Compound & Symmetry & Case & Functional & Remark & Result \\
\hline
amorphous InGaZnO4 (cooled at 3 K/ps) & - & O atom (neighbours Ga at 1.93 Å (which has 4 O), Zn at 1.93 Å (4 O), In at 2.10 Å (5 O), Zn at 2.34 Å (5 O); H at 2.04 Å; 1.78 Å from the defect) at an O vacancy holding one H (charge -1; as H on metal; the missing O was bonded to 1 In, 1 Ga and 2 Zn; nearest metals Ga at 1.2 Å, Ga at 1.7 Å, Ga at 2.8 Å, Zn at 3.0 Å and In at 3.3 Å) & LAK on r2SCAN geometries & such values missed their lab check; a learned potential made the glass; it may ionize in a larger cell; metals trap two of the electrons, and in HSE06 such forms are almost never as stable as charge +1 & quadrupole coupling C_Q of ¹⁷O 3.78 MHz; field-gradient asymmetry η 0.65 \\
β-Si3N4(0001), bare & - & reaction AlMe2(OiPr) → AlMe(OiPr)* + Me* (dissociative adsorption), A = 1.50 nm² per surface cell & r2SCAN+rVV10 & this method missed its lab check on barriers; no saddle was found; the barrier from the intact adsorbed state is unknown & activation barrier (from the start of the path) 0.00 eV \\
Al & Fm-3m & Al vacancy at the coherent twin boundary on (111) & r2SCAN (VASP) & not checked against measurements & segregation energy (on the site nearest the fault plane, negative if bound) 0.038 eV; segregation energy (on the lowest site near the fault, negative if bound) -0.050 eV \\
hexagonal wurtzite AlN(0001) slab between the Ti-terminated (111) surfaces of two TiN electrodes shorted together & - & single-domain film of 6 cation layers, sharp interfaces, rocksalt TiN electrodes strained to the film lattice & PBEsol on r2SCAN+rVV10 geometries & the same calculation in r2SCAN+rVV10 missed its lab check; the film is so thin that its interfaces distort its middle; sensitive to spin; includes any change in the interface's bonding & change in the electron barrier on polarization switching (pointing away from the electrode minus toward it) -0.22 eV \\